Calculated properties

Compound & Symmetry & System & Theory & Remark & Energy of substitution [eV] \\
\hline
triclinic Al$_2$CaBa$_2$P$_4$ & P-1, No. 2 & lutetium on the calcium site (Lu$_{Ca}$), substitution level 1/4 & r²SCAN & - & -0.1 \\
LaZn5Ga2 & Immm & Al substituting for Ga, 1 in 8 & HSE & - & 0.3 \\
tetragonal Cu$_2$LaGeSi & I4mm, No. 107 & indium on the silicon site (In$_{Si}$), substitution level 1/5 & r2SCAN+rVV10 & - & 0.7 \\
orthorhombic Sn$_4$IrPd$_3$La$_2$ & C222, No. 21 & nickel on the palladium site (Ni$_{Pd}$) (4-fold site), substitution level 1/9 & optB88-vdW & doubtful: it includes the strain energy of another functional's geometry & 0.7 \\
orthorhombic Hg$_3$BeSe$_2$Te$_2$ & Pmm2, No. 25 & antimony on the selenium site (Sb$_{Se}$) (next to 4 Hg), substitution level 1/8 & r²SCAN & - & 1.1 \\
monoclinic ordered In$_2$S$_{0.5}$SeTe$_{1.5}$ & Cm, No. 8 & bromine on the tellurium site (Br$_{Te}$) (site 1 of 3), substitution level 1/9 & rVV10 & - & -1.5 \\
4Hc-TaSe$_2$ & - & titanium on the tantalum site (Ti$_{Ta}$) (site 1 of 2), substitution level 1/16 & optPBE-vdW & doubtful: it includes the strain energy of another functional's geometry & -0.7 \\
hexagonal Al$_5$W & P6$_3$22, No. 182 & lithium on the tungsten site (Li$_{W}$), substitution level 1/8 & GGA-PBEsol & doubtful & 1.5 \\
orthorhombic Ga$_3$Fr$_2$ & Fmmm, No. 69 & tin on the gallium site (Sn$_{Ga}$) (5-fold site), substitution level 1/18 & r2SCAN+D3(BJ)+SOC & doubtful: it includes the strain energy of another functional's geometry & 0.4 \\
tetragonal ScSrP & P4/nmm, No. 129 & chlorine on the phosphorus site (Cl$_{P}$), substitution level 1/8 & PET-OMat-S (machine-learned potential) & - & 0.4 \\
monoclinic ordered PbS$_{0.75}$Te$_{0.25}$ & Pm, No. 6 & bismuth on the lead site (Bi$_{Pb}$) (site 1 of 4), substitution level 1/16 & HSE & doubtful: it includes the strain energy of another functional's geometry & 1.2 \\
monoclinic AlGa$_2$B$_2$P$_5$ & Cm, No. 8 & cadmium on the gallium site (Cd$_{Ga}$) (site 2 of 2), substitution level 1/10 & HSE & - & 1.8 \\
trigonal MoNb$_2$ZrS$_8$ & P3m1, No. 156 & bismuth on the niobium site (Bi$_{Nb}$) (site 1 of 2), substitution level 1/6 & r2SCAN+rVV10 & doubtful: it includes the strain energy of another functional's geometry & 4.5 \\
YAg7Al5 & C2 & Si substituting for Al (next to 6 Ag and 4 Al), 1 in 10 & AM05 & doubtful: it includes the strain energy of another functional's geometry & 0.5 \\
Sc3Ni2Ga & P4/mmm & Mn substituting for Ni, 1 in 8 & HSE & - & 2.4 \\
tetragonal Zr$_2$Si & I4/mcm, No. 140 & niobium on the zirconium site (Nb$_{Zr}$), substitution level 1/16 & SCAN & doubtful: it includes the strain energy of another functional's geometry & 0.3 \\